PBE0-D3(BJ) on r²SCAN+rVV10 geometries gives the reaction Si-O + NH3 → Si-NH2 + H-O of one molecule with one Si-O bond in Hf2Si2O5N2 glass (one typical site, d(Si–O) = 1.65 Å, attacked Si bound to 2 O + 2 N, leaving O to 1 Si + 2 Hf, ∠(attacked–leaving–neighbor) = 85°, 133°) (remark: a learned potential made the glass) a calculated E_LUMO − E_HOMO at Γ for the starting cell without the molecule of 5.32 eV, a calculated Eg (supercell, Γ, pre-reaction complex) of 5.30 eV and a calculated zone-centre energy gap of the cell at the product geometry of 5.46 eV.